Simulation summary

DFT-PBEsol run on Zn3SSeTe (Imm2), Cl substituting for Se, 1 in 5 finished: calculated largest energy gap near the Fermi level = 0.972 eV, calculated energy gap between occupied and unoccupied states = 0.000 eV
DFT (r2SCAN) run on Nb₁₄PtV (P4/mmm, #123), neutral Nb-site vacancy (v_Nb) (site 4 of 5), 32-atom cell finished: DOS near E_F (about ±0.4 eV) = 1.001 states/eV per atom
hybrid DFT (HSE06) run on ClLi, slab model of the (110) surface, about 12 Å thick, with Ag for the outermost Li finished: IP = 6.73 eV
MACE-MPA-0 (machine-learned potential) run on GeMn₂SiY (I4mm, #107) finished: volume per atom = 16.4 Å^3/atom
DFT-PBEsol run on GaRh₂V (P4/mmm, #123), Ru dopant on a Rh site (Ru_Rh), 1 in 16 finished: DOS near E_F (about ±0.4 eV) = 0.684 states/eV per atom
mBEEF run on Al₁₂NbTiW₂ (Pmmm, #47), neutral W-site vacancy (V_W), 32-atom cell finished: DOS near E_F (about ±0.4 eV) = 0.274 states/eV per atom
EAM (force field) run on (100)-oriented MgPd₂Pt₅ surface (I4/mmm, #139), 7.8 Å film finished: surface formation energy = 1.75 J/m^2
DFT-PBEsol run on (111)-oriented SrTl₃ surface (Pm3̄m, #221), 8.4 Å film finished: E_vac − E_F = 3.28 eV
HSE06@PBE run on SiGe (P-6m2), (0001) surface, 19.3 Å film, hydrogen-capped finished: calculated energy band gap = 1.10 eV [experiment: Si0.5Ge0.5 (alloy, amorphous): optical gap = 1.43 eV (film, hydrogenated a-Si,Ge:H, about 50 at.% Ge, magnetron sputtered, Tauc plot)]
SevenNet-0 (machine-learned potential) run on Ti3NSe (Cmcm) (remark: without LO-TO splitting) finished: highest phonon wavenumber at q = 0 (without LO–TO splitting) = 530 cm-1
hybrid DFT (HSE06) run on (010)-oriented CrNiP surface (Pnma, #62), 7.0 Å film (remark: not the ground state) finished: calculated energy band gap = 0.00 eV
DFT (r2SCAN) run on Ba₃Fe₂O₉Sn (P3̄m1, #164) finished: G_VRH = 94.20 GPa, Hill Young's modulus E_H = 235.3 GPa, elastic stiffness constant C11 = 294.3 GPa, elastic stiffness constant C12 = 93.80 GPa, elastic stiffness constant C13 = 80.44 GPa, elastic stiffness constant C33 = 308.7 GPa